Calculated properties

With r2SCAN+rVV10, we obtain for Rb₂U₂PuTe₆ (C2/m) a spacing between the uppermost valence band and the next one of like spin of 0.11 eV.
With r²SCAN, we obtain for LiAmTi₂O₆ (Pmc2₁) a spacing between the uppermost valence band and the next one of like spin of 0.03 eV.
Calculations on C₁₄H₂₆AuF₆N₁₀Ni₂O₄P (P1̄) with r2SCAN+rVV10 yield a spacing between the uppermost valence band and the next one of like spin of 0.15 eV.
With r²SCAN, we obtain for CaIrF₆·2H₂O (P2₁/c) a spacing between the uppermost valence band and the next one of like spin of 0.00 eV.